When Si interstitial defect near the interface between SiO2 and the underlying Si3N4 (1.8 Å into the amorphous SiO2 from interface 1, bonded to 1 N + 2 O + 1 Si at charge +2, bonded to 2 O + 2 Si at charge 0) is calculated with HSE06 (remark: one site in one model; shallow levels aren't counted; includes a wider rearrangement of the stack; the defect moves or rebonds away from this site), the stable charge state q at E_F = E_V (amorphous Si3N4) is 2 e and the thermodynamically stable charge state for E_F at the a-Si3N4 CBM is 0.00 e.